Task: estimate the DFT-r2SCAN result for an O atom (bonded to 3 In and 1 Ga; 2.53 Å from the defect) at an O vacancy holding one H (charge +1; as H on metal; the missing O was bonded to 4 In; nearest metals In at 2.0 Å, In at 2.3 Å, In at 2.4 Å, In at 2.5 Å and In at 3.3 Å) in amorphous oxide of In and Ga in the atomic ratio 2:1 (remark: such values missed their lab check; a learned potential made the glass; includes a lasting rearrangement of the glass).
Answer: ¹⁷O quadrupole coupling C_Q (eQV_zz/h) -2.26 MHz and asymmetry parameter of the nuclear quadrupole interaction 0.45